Compound	Space group	Case	Functional	Result
Ga2SbPAs2	P3m1	-	DFT-r2SCAN	crystallographic density D<sub>x</sub> 4.864 g/cm3; average nearest-neighbor distance 2.477 Å; a-axis lattice constant 3.953 Å; c-axis length 22.31 Å; average distance from the Sb site to its 4 nearest neighbors 2.828 Å
rhombohedral YNiCuZn	R3m	+1% axial strain in the [11-20] direction	optB88-vdW	density of states within about 0.2 eV of the Fermi energy 0.568 states/eV per atom; mean Fermi speed 5.103 10⁵ m/s
tetragonal NbCu<sub>2</sub>Al	P4/mmm	-	DFT-PBEsol	K<sub>0</sub> 161 GPa
Os2PO5	I41/amd	-1% uniaxial strain along [001]	TASK	density of states within about 0.4 eV of the Fermi energy 0.093 states/eV per atom